Simulation summary

Crystal & Space group & Case & Method & Work function [eV] \\
\hline
orthorhombic Sr$_{3}$AgHBrF$_{3}$ & Pmmn & (001) surface plane & r²SCAN & 3.16 \\
Sr21La6O26 & Immm & (001) surface & r²SCAN & 2.93 \\
tetragonal Ta$_{2}$VRe$_{2}$ & P4/mmm & (111) surface plane & r²SCAN & 4.53 \\
hexagonal Mn$_{3}$Bi$_{2}$Sb & P6$_{3}$/mmc & (10$\bar{1}$3) surface plane & r²SCAN & 4.00 \\
Zr3CdO & Pm-3m & (111) surface & r²SCAN & 4.15 \\
orthorhombic TaV$_{3}$B$_{6}$ & Amm2 & (110) surface plane & r²SCAN & 4.56 \\
tetragonal Pd$_{2}$AgHg & P4/mmm & (101) surface plane & r²SCAN & 4.44 \\
tetragonal TiZn$_{2}$In & P4/mmm & (221) surface plane & r²SCAN & 4.27 \\